Calculations on a N-on-O substitution next to an interstitial H atom (N_O–Hᵢ) in rutile SnO₂ in P4₂/mnm (charge 0, Cs symmetry, atom: the defect's H, with 1 N as neighbours) with r2SCAN yield a H···O distance to the nearest acceptor that the N–H bond points toward of 2.15 Å, a donor–acceptor distance d(N···O) for the closest acceptor faced by N–H of 3.16 Å and a N–H···O bond angle for the closest acceptor that N–H points towards of 168 degrees.